DFT results

Q: What does r2SCAN give for an SnS-type monolayer of GeSe (at +4% strain along the armchair axis with the other axis held, uniform polarization reversal at fixed lattice) (remark: not checked against measurements)?
A: The polarization switching barrier is 640.30 meV per 4-atom cell.

Q: What does r2SCAN+rVV10 give for an SnS-type monolayer of SnS (at +2% strain along the zigzag axis with the other axis held, uniform polarization reversal at fixed lattice) (remark: not checked against measurements)?
A: The polarization switching barrier is 93.23 meV per 4-atom cell.

Q: What does r2SCAN give for an SnS-type monolayer of SnSe (at -2% strain along the zigzag axis with the other axis held, uniform polarization reversal at fixed lattice) (remark: not checked against measurements)?
A: The polarization switching barrier is 113.73 meV per 4-atom cell.